Computed values

1. LaNiCu2 (R3m): PBEsol ΔH_f -0.18 eV/atom
2. V₂SnTe₃Se₃ (P3m1, no. 156): rev-vdW-DF2 ΔH_f -0.34 eV/atom
3. KFeHf2O6 (Amm2): PBEsol (remark: not the ground state) ΔH_f -2.54 eV/atom
4. CsTaBr₆ (cesium hexabromotantalate(V)) (C2/m, no. 12): r2SCAN ΔH_f -1.49 eV/atom
5. ordered MgSn₀.₅Si₀.₅As₂ (I4̄2m, no. 121): r2SCAN ΔH_f -0.38 eV/atom
6. RbMgIrCl₆ (rubidium magnesium iridium chloride) (P312, no. 149): PET-MAD-S 1.6 (machine-learned potential) ΔH_f -1.56 eV/atom
7. intermetallic Pd₃Au₂Ga₂ (C2/m, no. 12): AM05 (remark: doubtful: it includes the strain energy of another functional's geometry) ΔH_f -0.40 eV/atom
8. intermetallic ZrIrSn (P6̄2m, no. 189): r2SCAN+SOC ΔH_f -0.81 eV/atom
9. CoSi₂ (cobalt disilicide) (C2/m, no. 12): PBEsol ΔH_f -0.47 eV/atom [lab value: CoSi2 (Fm-3m): formation enthalpy -102.9 kJ/mol]
10. Zn₇InN₂ (zinc indium nitride) (P4/mmm, no. 123): PBEsol ΔH_f 0.25 eV/atom
11. HfSn₂SiO₆ (R3, no. 146): LDA (remark: doubtful: it includes the strain energy of another functional's geometry) ΔH_f -2.57 eV/atom
12. HfNbCPb (P3̄m1, no. 164): LDA (remark: doubtful: it includes the strain energy of another functional's geometry) ΔH_f -0.52 eV/atom
13. LaB₆ (lanthanum hexaboride) (Pm3̄m, no. 221): PBEsol ΔH_f -0.56 eV/atom [lab value: formation enthalpy -400.4 kJ/mol (298 K, solution calorimetry in Pt)]
14. Hf3TiC2S2 (P-3m1): SevenNet-l3i5 (machine-learned potential) ΔH_f -1.35 eV/atom
15. KLiMoO4 (I-4): r2SCAN ΔH_f -2.29 eV/atom
16. intermetallic NbCrPt₁₄ (P1̄, no. 2): SevenNet-0 (machine-learned potential) ΔH_f -0.26 eV/atom
17. PbMgSSe (R3m, no. 160): LDA ΔH_f -0.92 eV/atom
18. intermetallic Au₉CuAg₂ (Cmmm, no. 65): HSE06 (remark: doubtful: it includes the strain energy of another functional's geometry) ΔH_f -0.02 eV/atom
19. intermetallic PuAl₂ (P6/mmm, no. 191): SevenNet-l3i5 (machine-learned potential) (remark: not the ground state) ΔH_f -0.36 eV/atom [lab value: PuAl2 (Fd-3m): formation enthalpy -141.9 kJ/mol]
20. Pb4S2SeTe (R3m): PET-OMat-S (machine-learned potential) ΔH_f -0.51 eV/atom
21. Sn₂BAs (Cmcm, no. 63): r2SCAN+SOC ΔH_f 0.42 eV/atom
22. BaLaAgS3 (Cmcm): LAK (remark: doubtful: it includes the strain energy of another functional's geometry) ΔH_f -1.96 eV/atom
23. VCr₂InB₄ (vanadium chromium indium boride) (Pmmm, no. 47): HSE06 ΔH_f -0.17 eV/atom
24. Cu2RhCo4Ni (P4/mmm): PBEsol ΔH_f 0.13 eV/atom